{"formula": "Ga6VTi5", "sg": "Immm, orthorhombic", "xc": "r2SCAN meta-GGA", "density of states within about 0.4 eV of the Fermi level [states/eV per atom]": 0.605}
{"formula": "FePd4", "sg": "I4/m", "case": "(110) surface, 8.6 Å film", "xc": "r2SCAN meta-GGA", "density of states within about 0.2 eV of the Fermi level [states/eV per atom]": 0.689, "spin polarisation near the Fermi level [%]": -62.55, "largest spin moment on one atom [μB]": 3.521}
{"formula": "In2Ag8Mg", "sg": "C2/m, monoclinic", "xc": "PET-OMat-S (machine-learned potential)", "volume [Å³ per atom]": 18.8}
{"formula": "SnZrTe4", "sg": "Imma, orthorhombic", "xc": "GGA-PBEsol", "elastic Debye temperature [K]": 131.9}
{"formula": "CuPt2Ni3Co4", "sg": "Cm, monoclinic", "xc": "EAM (force field)", "volume [Å³ per atom]": 11.5}
{"formula": "BaMoO4", "sg": "C2/c", "case": "Ge substituting for Mo, 1 in 4", "xc": "GGA-PBEsol", "net spin moment of the cell [μB]": 2, "largest spin moment on one atom [μB]": 0.395}
{"formula": "SnHfMg4O8", "sg": "F-43m, cubic", "case": "Bi_Sn, 1/4 substitution", "xc": "HSE06 hybrid DFT", "remark": "doubtful: it includes the strain energy of another functional's geometry", "substitution energy [eV]": 2.74}
{"formula": "Ni7Al3", "sg": "C2/m", "case": "(010) surface, 3.6 Å film", "xc": "r2SCAN meta-GGA", "surface energy [J/m²]": 2.32}
{"formula": "SbAlTe3 (001) surface", "sg": "P-1, triclinic", "case": "21.5 Å thick film", "xc": "HSE06 hybrid DFT", "remark": "doubtful: it includes the strain energy of another functional's geometry", "surface energy [J/m²]": -0.02}
{"formula": "Cd3PbSe4", "sg": "I-42m, tetragonal", "xc": "r2SCAN meta-GGA", "mean electron effective mass [electron masses]": 0.51}
{"formula": "RhMo2V3 (101) surface", "sg": "P4/mmm, tetragonal", "case": "11.5 Å thick film", "xc": "r2SCAN meta-GGA", "mean distance to the nearest neighbour [Å]": 2.525, "distance between the film's outermost nuclei [Å]": 10.21, "shortest distance between two atoms [Å]": 2.388}
{"formula": "GaAlS2Se", "sg": "Cm", "case": "Cd substituting for Al, 1 in 6", "xc": "MACE-MPA-0 (machine-learned potential)", "substitution energy [eV]": 1.60}